Simulation summary

NiAu$_{2}$In (P4/mmm), Pt atom occupying an Au lattice site (Pt$_{\mathrm{Au}}$), 1 in 16 by r²SCAN+rVV10 -> density of states within about 0.4 eV of the Fermi energy 0.435 states/eV per atom
Fe$_{3}$PtPd$_{3}$Ni$_{5}$ (Pm), neutral Fe-on-Pd antisite defect (Fe$_{\mathrm{Pd}}$) (next to 4 Fe, 3 Ni, 3 Pd and 2 Pt), 24-atom cell by HSE06 hybrid DFT -> density of states within about 0.4 eV of the Fermi energy 0.249 states/eV per atom, electron spin polarization in an energy window around E$_{F}$ -26.18 %, cell spin magnetic moment 34.79 Bohr magnetons, largest local spin magnetic moment μ$_{spin}$ 3.615 Bohr magnetons
Cu3PS4 (P-43m) by DFT-LDA -> density of states within about 0.4 eV of the Fermi energy 0.179 states/eV per atom
Hf4BN2 (Cmcm) by HSE06 hybrid DFT -> density of states within about 0.4 eV of the Fermi energy 0.252 states/eV per atom
YPt$_{2}$Ge$_{2}$ (P4/nmm), neutral C in an interstitial position (C$_{\mathrm{i}}$), 30-atom cell by optB88-vdW -> density of states within about 0.4 eV of the Fermi energy 0.443 states/eV per atom
Hf$_{2}$Pd$_{3}$Ag (P4mm), neutral vacant Ag site (Vac$_{\mathrm{Ag}}$), 24-atom cell by DFT-LDA -> density of states within about 0.4 eV of the Fermi energy 0.488 states/eV per atom
Mg5AgZn2 (Fmmm), Cu substituting for Zn, 1 in 8 by AM05 -> density of states within about 0.4 eV of the Fermi energy 0.308 states/eV per atom
HfRh$_{2}$Ga (P4/mmm) by r2SCAN meta-GGA -> density of states within about 0.4 eV of the Fermi energy 0.443 states/eV per atom
Ni$_{3}$AgIn$_{2}$ (P$\bar{6}$m2), Si atom occupying an In lattice site (Si$_{\mathrm{In}}$) (6-fold site), 1 in 12 by r²SCAN+rVV10+SOC -> density of states within about 0.4 eV of the Fermi energy 0.679 states/eV per atom
Ag$_{3}$CuZn$_{12}$ (P4/mmm), Cd atom occupying a Zn lattice site (Cd$_{\mathrm{Zn}}$) (site 2 of 5), 4.17% Cd by DFT (PBEsol) -> density of states within about 0.4 eV of the Fermi energy 0.283 states/eV per atom
Si$_{5}$C$_{7}$ (Pmm2) by HSEsol -> density of states within about 0.4 eV of the Fermi energy 0.097 states/eV per atom
Ca$_{2}$RhAl$_{3}$ (R$\bar{3}$m), neutral vacant Rh site (Vac$_{\mathrm{Rh}}$), 24-atom cell by r²SCAN+SOC -> density of states within about 0.4 eV of the Fermi energy 0.481 states/eV per atom
Sc$_{6}$ZrSe$_{8}$ (I4/mmm) by DFT-LDA -> density of states within about 0.4 eV of the Fermi energy 0.528 states/eV per atom
AgCuIn$_{4}$ (Cccm), neutral vacant In site (Vac$_{\mathrm{In}}$) (site 2 of 2), 36-atom cell by r2SCAN meta-GGA -> density of states within about 0.4 eV of the Fermi energy 0.340 states/eV per atom
La6AlBi (P4/mmm), neutral La vacancy (next to 2 Al, 2 Bi and 8 La), 32-atom cell by r2SCAN meta-GGA -> density of states within about 0.4 eV of the Fermi energy 1.186 states/eV per atom
TiMnS$_{4}$ (C2/m) by BEEF-vdW -> density of states within about 0.4 eV of the Fermi energy 0.292 states/eV per atom, electron spin polarization in an energy window around E$_{F}$ -12.90 %, largest local spin magnetic moment μ$_{spin}$ 2.838 Bohr magnetons
Zr$_{3}$S$_{4}$Te$_{2}$ (P3m1), neutral vacant Zr site (Vac$_{\mathrm{Zr}}$) (site 2 of 3), 36-atom cell by rev-vdW-DF2 (remark: doubtful: the cell, or its vacuum, may be too small for this result) -> density of states within about 0.4 eV of the Fermi energy 0.277 states/eV per atom
In3Te4 (R-3m) by BEEF-vdW -> density of states within about 0.4 eV of the Fermi energy 0.263 states/eV per atom
Sn4S3Se3Te2 (Pm) by HISS -> density of states within about 0.4 eV of the Fermi energy 0.118 states/eV per atom
La$_{4}$Bi$_{3}$Te (I4/mmm), Pb atom occupying a Bi lattice site (Pb$_{\mathrm{Bi}}$) (site 2 of 2), 16.7% Pb by mBEEF -> density of states within about 0.4 eV of the Fermi energy 0.286 states/eV per atom
TaRhNi$_{2}$ (Amm2), neutral vacant Rh site (Vac$_{\mathrm{Rh}}$), 32-atom cell by TM -> density of states within about 0.4 eV of the Fermi energy 0.511 states/eV per atom
Hf4PdCu (P4/mmm) by AM05 -> density of states within about 0.4 eV of the Fermi energy 0.662 states/eV per atom
Mg$_{4}$Cu$_{5}$Zn (P4/mmm), neutral Mg-on-Zn antisite defect (Mg$_{\mathrm{Zn}}$), 40-atom cell by SOGGA -> density of states within about 0.4 eV of the Fermi energy 0.288 states/eV per atom
Cr$_{3}$CN (Cmcm) by optB86b-vdW -> density of states within about 0.4 eV of the Fermi energy 0.889 states/eV per atom
Ca2Sr6NiPd (Amm2) by optB86b-vdW -> density of states within about 0.4 eV of the Fermi energy 0.713 states/eV per atom
Ca$_{4}$GaSb (P4/mmm), neutral vacant Sb site (Vac$_{\mathrm{Sb}}$), 24-atom cell by r²SCAN+SOC -> density of states within about 0.4 eV of the Fermi energy 0.374 states/eV per atom
ScIBr (P2$_{1}$/m) by r²SCAN+D3(BJ) -> density of states within about 0.4 eV of the Fermi energy 0.720 states/eV per atom
MnPt9Sn2 (P4/mmm), neutral Sn vacancy, 24-atom cell by r²SCAN+rVV10 -> density of states within about 0.4 eV of the Fermi energy 0.711 states/eV per atom, electron spin polarization in an energy window around E$_{F}$ 10.77 %, cell spin magnetic moment 9.953 Bohr magnetons, largest local spin magnetic moment μ$_{spin}$ 4.272 Bohr magnetons
Rh3Al4 (R-3m), neutral Al vacancy (13-fold site), 28-atom cell by r²SCAN+SOC -> density of states within about 0.4 eV of the Fermi energy 0.424 states/eV per atom
La$_{2}$InGe$_{2}$ (P4/mbm), Ga atom occupying an In lattice site (Ga$_{\mathrm{In}}$), 1 in 6 by r2SCAN meta-GGA -> density of states within about 0.4 eV of the Fermi energy 0.435 states/eV per atom
AgS$_{2}$ (Pa$\bar{3}$) by r2SCAN meta-GGA -> density of states within about 0.4 eV of the Fermi energy 0.437 states/eV per atom
BaMg$_{6}$Ag$_{2}$ (P4/mmm), In atom occupying a Mg lattice site (In$_{\mathrm{Mg}}$) (site 2 of 3), 4.17% In by r²SCAN+SOC -> density of states within about 0.4 eV of the Fermi energy 0.465 states/eV per atom